According to PBEsol, V2Mo5 (C2/m) has a DOS within ~0.2 eV of EF of 0.560 states/eV per atom, a shear modulus (VRH average) of 110.4 GPa, an aggregate Young's modulus Y (VRH) of 290.0 GPa, a ν_VRH of 0.313, a vL (polycrystal) of 6.556 km/s and a transverse elastic wave velocity in the polycrystal of 3.419 km/s.
At the PET-OMAD-S (machine-learned potential) level, Ir3Si (I4/mcm) (+4.5% biaxial strain in the (001) plane) shows an average volume per atom of 14.2 Å3/atom.